- freestanding ZnO thin film with (0001) orientation and 3 cation layers derived from the wurtzite structure (P63mc), 2×2 cell, with 1 × (O²⁻ added on the positive face and O²⁻ taken off on the negative face) per 36 Å² cell: r2SCAN+rVV10 (remark: not checked against measurements) interlayer separation Δz between cation planes 1 and 2 (plane 1 at the positive polar surface) 2.600 Å, interlayer separation Δz between cation planes 2 and 3 (plane 1 at the positive polar surface) 2.594 Å
- a free-standing (110) film of 4 cation layers cut from rutile (P42/mnm) GeO2, 2×1 cell, with 1 NH3 taken up on each face per 36 Å² cell: r2SCAN+rVV10 (remark: not checked against measurements) mean interplanar spacing of cation planes 1 and 2 over both film surfaces, indexed from each surface inwards 3.131 Å, mean interplanar spacing of cation planes 2 and 3 over both film surfaces, indexed from each surface inwards 3.129 Å
- unsupported (001) thin film of β-phase (C2/m) Ga₂O₃ with a thickness of 6 cation layers, indices based on a 12.2 × 3.0 × 5.8 Å unit cell, +2% in-plane biaxial strain, no adsorbates: r2SCAN+rVV10 (remark: not checked against measurements) mean interplanar spacing of cation planes 1 and 2 over both film surfaces, indexed from each surface inwards 3.035 Å, mean interplanar spacing of cation planes 2 and 3 over both film surfaces, indexed from each surface inwards 2.917 Å, mean interplanar spacing of cation planes 3 and 4 over both film surfaces, indexed from each surface inwards 2.654 Å
- brookite TiO₂(100) (Pbca, free-standing slab, 5 cation layers), orientation given in the axes of a 9.2 × 5.4 × 5.1 Å cell, both faces clean: r2SCAN+rVV10 (remark: not checked against measurements) d_1,2 (cation layers numbered from the higher-E_vac surface) 2.204 Å, d_2,3 (cation layers numbered from the higher-E_vac surface) 2.331 Å, d_3,4 (cation layers numbered from the higher-E_vac surface) 2.220 Å, d_4,5 (cation layers numbered from the higher-E_vac surface) 2.277 Å
- m-Hf₀.₅Zr₀.₅O₂ (101) slab in vacuum (P21/c, 5 cation layers), Hf and Zr alternating from plane to plane, clean and uncapped: r2SCAN+rVV10 (remark: not checked against measurements) d_1,2 (cation layers numbered from the higher-E_vac surface) 1.357 Å, d_2,3 (cation layers numbered from the higher-E_vac surface) 1.861 Å, d_3,4 (cation layers numbered from the higher-E_vac surface) 2.059 Å, d_4,5 (cation layers numbered from the higher-E_vac surface) 1.149 Å
- a free-standing (110) film of 8 cation layers cut from polar orthorhombic (Pca21) HfO2, polar axis c, with 3 NH3 taken up on each face per 36 Å² cell: r2SCAN+rVV10 (remark: not checked against measurements) mean interplanar spacing of cation planes 1 and 2 over both film surfaces, indexed from each surface inwards 1.479 Å, mean interplanar spacing of cation planes 2 and 3 over both film surfaces, indexed from each surface inwards 2.091 Å, mean interplanar spacing of cation planes 3 and 4 over both film surfaces, indexed from each surface inwards 1.547 Å, mean interplanar spacing of cation planes 4 and 5 over both film surfaces, indexed from each surface inwards 2.065 Å
- slab model of the orthorhombic Pca21 ZrO₂ (001) surface (free-standing, 6 cation layers), polar axis: c, biaxial strain: +3%, adsorbates: none, face labels: by as-cut polarization: r2SCAN+rVV10 (remark: not checked against measurements; the film left that phase as it relaxed, and what it became depends on the search) interlayer separation Δz between cation planes 1 and 2 (plane 1 at the positive polar surface) 2.202 Å, interlayer separation Δz between cation planes 2 and 3 (plane 1 at the positive polar surface) 2.795 Å, interlayer separation Δz between cation planes 3 and 4 (plane 1 at the positive polar surface) 2.247 Å, interlayer separation Δz between cation planes 4 and 5 (plane 1 at the positive polar surface) 2.795 Å, interlayer separation Δz between cation planes 5 and 6 (plane 1 at the positive polar surface) 2.203 Å
- unsupported (11-20) slab of corundum-type α-Al₂O₃ (space group R-3c) containing 6 cation layers, hkl in the 4.8 × 4.8 × 13.0 Å cell setting, 2 HF/36 Å² adsorbed on each face: r2SCAN+rVV10 (remark: not checked against measurements) mean interplanar spacing of cation planes 1 and 2 over both film surfaces, indexed from each surface inwards 2.386 Å, mean interplanar spacing of cation planes 2 and 3 over both film surfaces, indexed from each surface inwards 2.375 Å, mean interplanar spacing of cation planes 3 and 4 over both film surfaces, indexed from each surface inwards 2.376 Å
- freestanding GaN thin film with (10-10) orientation and 3 cation layers derived from the wurtzite structure (P63mc), adsorbate-free: r2SCAN+rVV10 (remark: not checked against measurements) mean interplanar spacing of cation planes 1 and 2 over both film surfaces, indexed from each surface inwards 2.672 Å
- free-standing α-PbO₂-type (Pbcn) SnO₂(001) slab with 4 cation layers, orientation given in the axes of a 4.7 × 5.7 × 5.2 Å cell, both faces clean: r2SCAN+rVV10 (remark: not checked against measurements; it may have no barrier to the lower form; only metastable) d_1,2 (cation layers numbered from the higher-E_vac surface) 2.589 Å, d_2,3 (cation layers numbered from the higher-E_vac surface) 2.670 Å, d_3,4 (cation layers numbered from the higher-E_vac surface) 2.622 Å